Calculated properties

- GaN (P63mc) with In on 2.78% of the Ga sites (1.2×10²¹ cm⁻³), periodic array of neutral dopants, at the undoped r2SCAN lattice, no spin-orbit coupling: HSE06 on r2SCAN geometries (remark: not checked against measurements) electron–dopant scattering potential (rms matrix element × cell volume) for states 0.61 Å⁻¹ apart and 1.21 eV from the band edge 43 eV Å³
- rhodium thermal ALD on the Rh(111) surface by alternating RhF₆ and Al(CH₃)₃ pulses, doses: 10 Pa for 2 s then 100 Pa for 10 s, with 5 s purges: a mean-field microkinetic model on optB88-vdW//rev-vdW-DF2 (worse than guessing on published processes) (remark: this model missed its lab check; no growth of Rh, with solid C favoured; that may be false, as this functional puts deposition too far uphill; the outcome rests on a by-product's vapour pressure, which is very unsure) net GPC (Rh, 400 °C) 0.00 atoms/nm²
- (101) surface of α-cristobalite SiO₂ with 4.9 Q³ silanols/nm², band of the O-H stretch of weakly hydrogen-bonded OH bonded to Si (the lower in wavenumber of 2 such; 2 modes per cell) at the reacting site after the step O-H* + RuCpEt(CO)2 → O-Ru(C5H5)(CO)2* + C2H6, cell covering 1.6 square nanometres: DFT (PBEsol) (remark: not checked against measurements; the product may have lower forms) out-of-plane IR intensity per cell 19 km/mol
- NbSi2 [P6222], added In atom, having taken the site of one Si, which it pushed off: r2SCAN meta-GGA In magnetic moment 0 Bohr magnetons, trace of the relaxation volume tensor 26.7 Å^3, minimum In-Si distance 2.66 Å, minimum In-Nb distance 2.73 Å
- unsupported w-GaN(0001) film (P6_3mc, 7 cation layers), 2 × 2, OH⁻ and H⁺ adsorbed on the positive and negative faces respectively, 3 of each per cell, 1 Al for Ga per 35 Å² cell in the outermost cation layer on the positive side: r2SCAN on r2SCAN+rVV10 geometries (remark: not checked against measurements) solution energy (taking up wurtzite AlN and giving off wurtzite GaN) -0.475 eV per Al
- single O₂ molecule on unsupported monolayer h-BN with a naphthalene-shaped ten-atom nanopore whose 8 edge atoms are singly H-passivated, the relaxed defect's two sides differ, and one is called the upper, chemisorbed: r2SCAN+rVV10 (remark: bonds of the sheet break open; the molecule pulls one of the sheet's atoms from its place; one such state, which may not be the lowest) height of its centre of mass above the sheet's mid-plane 1.19 Å, radial distance of the mass center from the surface normal through the defect center 1.58 Å, tilt angle θ between the molecular axis and the 2D sheet's normal 59 deg, net Bader charge on the molecule -1.46 e, nearest O–B distance (O in the molecule, B in the sheet) 1.40 Å, nearest O–H distance (O in the molecule, H in the sheet) 0.98 Å
- Si, Ge–Si complex (Ge_Si–Siᵢ), overall spin moment 1 μB when the defect charge is +1, 0 μB when it is 0, metastable arrangement when it is +1: DD-r2SCAN (remark: it has rearranged away from the named sites; one charge is never the lowest (negative U); one vibration describes it poorly; from an extrapolated curve; such barriers missed their lab check, and real ones can be far lower) electron capture barrier Eb (classical, CCD, initial charge state q = +1) 0.46 eV, classical barrier for hole capture at charge state 0 (configuration-coordinate diagram) 0.01 eV
- AlN, Zn–vacancy complex (Zn_Al–V_Al), spin state with total moment 2 μB for defect charge 0 and 3 μB for defect charge -1: HSE06 hybrid DFT (remark: the spin is unsure; may be a broken-symmetry spin state) trap level Et − Ev (0/−) 1.55 eV, trap depth Ec − Et (0/−) 4.05 eV
- polar o-phase (Pca21) Hf₀.₅Zr₀.₅O₂ (001) layer between two grounded Si-terminated MoSi₂ (001) contacts, 8 cation planes thick, ordered alloy, tetragonal MoSi2 strained to fit the film, abrupt single-domain model, polarization counted from cubic fluorite: r2SCAN+rVV10 (remark: not checked against measurements) out-of-plane electric field Ez inside the film (negative if antiparallel to P) 5.5 MV/cm
- amorphous InGaO_x (In/Ga = 3/1), O atom (bonded to 3 In and 1 Ga at 1.86 to 2.50 Å), non-defective cell, melt-quench realization 7: r2SCAN with semicore states (remark: such values missed their lab check; a learned potential made the glass; the sign means little, as η is near 1) C_Q (e²qQ/h) of ¹⁷O -3.11 MHz
- Hf(10-10) surface [P6₃/mmc], 16.6 Å thick slab, relaxed (1×1) surface cell, cleaved between planes 1.84 Å apart, topmost Hf atom: r2SCAN meta-GGA (remark: r2SCAN probably overstates the clean faces' magnetism) vertical shift from the bulk lattice site (positive towards the vacuum) -0.10 Å, displacement parallel to the surface from the ideal bulk site 0.00 Å, partial charge from Bader analysis -0.16 e, minimum Hf-Hf distance 3.107 Å, local magnetic moment 0.26 Bohr magnetons
- C [P6₃/mmc], graphite-type structure, (10-10)[-12-10] shear, all other stress components relaxed: r2SCAN+rVV10 (remark: past the first instability in r2SCAN+rVV10) stored elastic energy under 35% shear deformation 1309.0 meV atom⁻¹, stored elastic energy under 38.5% shear deformation 1509.1 meV atom⁻¹
- initially clean Cu(111) with 9.1 Cl atoms added per nm², recoil ejection of CuCl from the surface, outward normal recoil on the CuCl moiety as a whole, bridging ligands shared with neighbours included, surface coordination 9 Cu-Cu/2 Cu-Cl/2 Cl-Cu, Cu 1.60 Å down from the highest atom, 0.66 nm² surface cell, 0 K: RPBE on r2SCAN geometries (remark: the same calculation in r2SCAN missed its lab check on differences between elements' cohesive energies) ΔE for removal of neutral CuCl to infinity (all atoms frozen) 2.36 eV
- amorphous InZnO_x (In/Zn = 1/3), O atom (bonded to 4 Zn; 3.79 Å from the defect) at an O vacancy holding one H (charge +1; as H on metal; the missing O was bonded to 4 Zn; nearest metals Zn at 1.9 Å, Zn at 2.0 Å, Zn at 2.0 Å, Zn at 3.0 Å and Zn at 3.5 Å): LAK on r2SCAN geometries (remark: such values missed their lab check; a learned potential made the glass) C_Q (e²qQ/h) of ¹⁷O 1.67 MHz
- reaction BF* + H* → HF* + B* on Ir(100): optB88-vdW//rev-vdW-DF2 (remark: not checked against measurements) ΔrE for separately adsorbed species 1.70 eV
- amorphous InGaO_x (In/Ga = 2/1), O atom (bonded to 4 In; 2.99 Å from the defect) at interstitial H (charge -1; as H on metal; nearest metals Ga at 1.6 Å, In at 2.1 Å, In at 2.6 Å, In at 3.2 Å and In at 3.5 Å): LAK on r2SCAN geometries (remark: such values missed their lab check; a learned potential made the glass; usually not the lowest form at this charge) C_Q (e²qQ/h) of ¹⁷O -2.10 MHz
- antiferrodistortive O₃SrTi, Ti-site Cr (Cr_Ti), spin state with total moment 1 μB for defect charge +1 and 2 μB for defect charge 0: DD-r2SCAN (remark: depends on the cell's size; may include a distortion of the host itself) offset ΔQ of the potential energy curve minima for charge states +1 and 0 2.92 amu^½ Å, largest single-atom relaxation between charge states +1 and 0 0.22 Å
- m-ZrO₂(-111) fluorinated to 18.0 F per nm², reaction Zr(CH3)2* + F* + CH4(g) → Zr(CH3)3* + HF(g) at a top Zr atom (originally bonded to 6 F; already out on the surface, 6.4 Å from its lattice site), reconstructed surface, 1.33 nm² cell: RPBE//r2SCAN+rVV10 (remark: not checked against measurements; includes a rearrangement of the surface; the last uptake includes an O atom's return to its site; the surface has many rebuilt forms, and lower ones may exist; the surface is metastable, as it has a lower form) reaction energy of the ligand's uptake 1.47 eV
- amorphous 3:2:1 indium-gallium-zinc oxide, non-defective cell, melt-quench realization 8: LAK ΔSCF on r2SCAN geometries (remark: such values missed their lab check; a learned potential made the glass) mean O 1s − In 3d core-level binding energy difference minus that of crystalline In₂O₃ 0.18 eV, shift of the average ΔBE (O 1s − Ga 2p) from its value in crystalline β-Ga₂O₃ -0.26 eV, mean O 1s − Zn 2p core-level binding energy difference minus that of crystalline ZnO -0.26 eV
- non-crystalline HfO₂ confined between the (001) faces of two TiN electrodes, Ti atom (bonded to 5 N at 1.98 to 2.17 Å and 1 F at 2.03 Å; bonded to the added F; in the electrode's outer plane) at interstitial F (1.7 Å into the amorphous HfO2 from the electrode's outer plane) in a stack: PBEsol ΔSCF on r2SCAN geometries (remark: atoms' shifts narrowly missed their lab check; one small model of the interface; the stack has a lower, rebuilt form; includes a wider rearrangement of the stack; atoms move off their sites) EB(Ti 2p, with defect) − EB(Ti 2p, same atom without defect) -0.08 eV, initial-state Ti 2p binding energy shift relative to the same atom in the defect-free structure -0.13 eV, screening part of the defect-induced Ti 2p core-level shift (same atom, with vs. without the defect) 0.05 eV
- hydroxylated anatase TiO2(001), with 4.7 terminal OH per nm², reaction O-Ti(OiPr)3* + O → O-Ti(OiPr)2(OCMe2)* + OH (hydrogen abstraction by a radical; following O-H* + Ti(OiPr)4 → O-Ti(OiPr)3* + iPrOH; the grafted Ti is bonded to one O and one OH of the surface), 1.28 nm² cell: HSE06-D3(BJ)//r2SCAN+rVV10 (remark: not checked against measurements; its electronic state is in doubt) reaction energy from separated reactants to separated products -1.29 eV
- reaction Cu(CH3CH(CH2)CH3)* → Cu(CH3C(CH2)CH3)* + H* on Al/Cu-terminated θ-CuAl2(101): harmonic transition-state theory on r2SCAN+rVV10//rev-vdW-DF2 (remark: the same calculation in rev-vdW-DF2 missed its lab check on barriers) log₁₀(k_−1/s⁻¹), reverse step, per site with θ = 1 for each reacting adsorbate, T = 300 °C 5.5
- gaseous SiHBrI2, name: bromodiiodosilane: G0W0@ωB97X-D3(BJ)//ωB97X-D3(BJ) electron binding energy of occupied level 7, numbered downward from the highest with degenerate levels taken together 13.8 eV, electron binding energy of occupied level 8, numbered downward from the highest with degenerate levels taken together 17.3 eV
- GaP, Si–H complex (Si_Ga–Hᵢ), charge +1, spin 1/2, about C3v symmetry, nucleus: Ga with 4 P at 2.35 to 2.36 Å, 5.68 Å from the atom with the most spin, mean of 3 alike: HSE06 hybrid DFT (remark: this charge is never the stable one) net spin within the atom's Voronoi cell 0.007 electrons, integrated s spin density inside the atomic PAW sphere 0.002 electrons, PAW-sphere p spin population of the atom 0.005 electrons